Calculated properties

According to SevenNet-0 (machine-learned potential), Ga2AlInSb4 in Pmm2 (1 + 1 superlattice) has a compression modulus of 41 GPa. At the SevenNet-0 (machine-learned potential) level, diamond cubic elemental silicon in Fd3̄m shows a compression modulus of 98 GPa. As measured, it has a bulk modulus of 99 GPa (experimental reference value). According to AM05, RbAu3PBr in P3m1 has a compression modulus of 17 GPa. At the PET-OMAD-S (machine-learned potential) level, TiNbCuRuAl4 in P-4m2 (2 + 2 superlattice) shows a compression modulus of 134 GPa. At the PET-OMAD-S (machine-learned potential) level, Al₃Ga₃Sb₂As₄ in Pm (1:1 superlattice) shows a compression modulus of 58 GPa. At the SevenNet-l3i5 (machine-learned potential) level, TaWMo₂As₂P₂ in Pmm2 (2:2 superlattice) shows a compression modulus of 168 GPa. According to Stillinger-Weber (force field), Cd₃ZnS₂TeSe in Pm (1:1 superlattice) has a compression modulus of 60 GPa. According to PET-OMat-S (machine-learned potential), CoNiSi₂Ge₂ in P4/mmm (2:2 superlattice) has a compression modulus of 131 GPa.